Calculated properties

formula & space group & theory & incompressibility [GPa] \\
\hline
rhombohedral Li$_2$CdSnGe$_2$ & R3m, no. 160 & PET-OMAD-S (machine-learned potential) & 44 \\